First-principles data

When Tl$_2$LaPuS$_4$ [P2/m] is calculated with r2SCAN+rVV10, the electron occupation of the 6s subshell per thallium atom is 1.9, the occupied Tl 6s band center relative to the valence band maximum is -4.69 eV, the electron occupation of the 6p subshell per thallium atom is 0.9, the electron occupation of the 5d subshell per lanthanum atom is 1.7, the electron occupation of the 4f subshell per lanthanum atom is 0.2 and the occupied La 4f band center relative to the valence band maximum is -2.03 eV. When Sc2Hf [C2/m] is calculated with r²SCAN, the electron occupation of the 3d subshell per scandium atom is 1.8, the Sc 3d-band center vs. E$_F$ (occupied states) is -0.99 eV, the electron occupation of the 5d subshell per hafnium atom is 3.2 and the Hf 5d-band center vs. E$_F$ (occupied states) is -1.10 eV. When Cs2Ce2O5 [C2/m] is calculated with r²SCAN, the electron occupation of the 5p subshell per cesium atom is 5.9, the occupied Cs 5p band center relative to the valence band maximum is -7.30 eV, the electron occupation of the 5d subshell per cerium atom is 1.6, the occupied Ce 5d band center relative to the valence band maximum is -2.09 eV, the electron occupation of the 4f subshell per cerium atom is 0.9 and the occupied Ce 4f band center relative to the valence band maximum is -1.14 eV. When AgBi$_2$F$_{12}$ [P$\bar{1}$] is calculated with r2SCAN+rVV10, the electron occupation of the 2p subshell per fluorine atom is 5.5 and the occupied F 2p band center relative to the valence band maximum is -2.50 eV. When La$_3$TaPd$_{12}$ [P4/mmm] is calculated with r²SCAN, the electron occupation of the 5d subshell per lanthanum atom is 2.2, the La 5d-band center vs. E$_F$ (occupied states) is -3.16 eV, the electron occupation of the 4f subshell per lanthanum atom is 0.3, the La 4f-band center vs. E$_F$ (occupied states) is -2.72 eV, the electron occupation of the 5d subshell per tantalum atom is 3.6 and the Ta 5d-band center vs. E$_F$ (occupied states) is -3.64 eV. We ran r²SCAN on Pd$_7$AuP$_2$ [I4/mmm] and found that its electron occupation of the 4d subshell per palladium atom is 9.2, its Pd 4d-band center vs. E$_F$ (occupied states) is -3.27 eV, its electron occupation of the 5d subshell per gold atom is 9.7, its Au 5d-band center vs. E$_F$ (occupied states) is -3.94 eV, its electron occupation of the 3p subshell per phosphorus atom is 3.4 and its P 3p-band center vs. E$_F$ (occupied states) is -5.65 eV. When GdAu$_2$O$_4$ [C2/c] is calculated with r²SCAN, the electron occupation of the 2p subshell per oxygen atom is 4.9 and the occupied O 2p band center relative to the valence band maximum is -4.18 eV. We ran r2SCAN+rVV10 on CsTl$_6$Bi$_2$ [P4/mmm] and found that its electron occupation of the 5p subshell per cesium atom is 6.0, its Cs 5p-band center vs. E$_F$ (occupied states) is -9.49 eV, its electron occupation of the 6s subshell per thallium atom is 1.6, its Tl 6s-band center vs. E$_F$ (occupied states) is -5.82 eV, its electron occupation of the 6p subshell per thallium atom is 1.5 and its electron occupation of the 6s subshell per bismuth atom is 1.8.